{"formula": "Zn substituting for Ti at the (113) twin boundary in C54 TiSi2", "case": "substituting for Ti 3.5 Å from the boundary plane, one solute atom per 0.72 nm², with a the shortest axis and c the longest", "xc": "r²SCAN", "remark": "not checked against measurements", "energy change on moving the solute from a substitutional site in bulk TiSi₂ to the segregation site [eV]": -0.37}
{"formula": "Al substituting for Si at the coincidence interface of C54 TiSi2(001) with two sheets of graphene", "case": "one solute atom per 0.59 nm², matched at 1:4 surface cells, rotated by 0.1°, graphene strained by -2.8% and -3.4%, with a the shortest axis and c the longest", "xc": "r2SCAN+rVV10", "remark": "not checked against measurements; an idealized interface, with no sites tried inside the graphene", "solute segregation energy to the energetically preferred site from a substitutional site in bulk TiSi₂ (negative if bound) [eV]": -0.58}
{"formula": "sulfur substituted on a Si site at the CSL interface between C54-type TiSi₂(001) and N-terminated wurtzite AlN(000-1)", "case": "one solute atom per 0.79 nm², matched at 4:9 surface cells, rotated by 0.1°, AlN strained by 2.5% and 1.9%, with a the shortest axis and c the longest", "xc": "r²SCAN", "remark": "not checked against measurements; an idealized interface, with no sites tried inside the AlN", "solute segregation energy to the energetically preferred site from a substitutional site in bulk TiSi₂ (negative if bound) [eV]": -0.79}